First-principles data

Within HSE06 hybrid DFT, zinc-blende SiGe (F-43m) (+1.2% (110) biaxial strain) is found to have a volume of 21.8 Å³/atom.
Within r2SCAN meta-GGA, AlCu2Ta (Fm-3m) is found to have a lowest optical phonon at the zone centre (negative if imaginary) of 149.2 cm⁻¹, an electron-phonon coupling constant λ of 0.438 and an electrons' mean free path at 300 K of 5.706 nm.
Within r²SCAN-L, LiScTe2 (R-3m) is found to have a calculated smallest direct gap of 1.384 eV.
Within DFT-LDA, Ag4Hg (Immm) is found to have a volume of 16.9 Å³/atom.
Ca3NF3 (P21/m) was studied in r²SCAN+D3(BJ)-ATM, where its calculated band gap equals 2.66 eV.
SnPb2MgTe4 (P2/m) was studied in TPSS, where its calculated band gap equals 0.28 eV.
Within DD-r²SCANH, tetragonal NbKO3 (under uniaxial strain of +2% in the [001] direction, other dimensions fixed) is found to have a calculated smallest direct gap of 4.540 eV.
Within r²SCAN+rVV10, hexagonal Mn3Ge (P6_3/mmc) (+2.4% (11-20) biaxial strain) is found to have a calculated band gap of 0.00 eV. In experiments on unstrained Mn3Ge (phase not stated), the band gap is 0 eV (a metal, no gap).
GeSi3 (P3m1) was studied in WC, where its volume equals 20.7 Å³/atom.
Zn3BeS2Te2 (Amm2) was studied in r2SCAN meta-GGA, where its static dielectric constant equals 9.7.
CaAu2Si2 (I4/mmm) was studied in optPBE-vdW, where its formation energy equals -0.45 eV/atom.
Within PBEsol+SOC, PdRuSi (F-43m) is found to have a density of states within about 0.2 eV of the Fermi level of 0.684 states/eV per atom.